Computed values

Q: What does r²SCAN give for Zr3Rh2PdAl2In (Amm2)?
A: The avg. distance from In to its 4 NNs is 2.766 Å.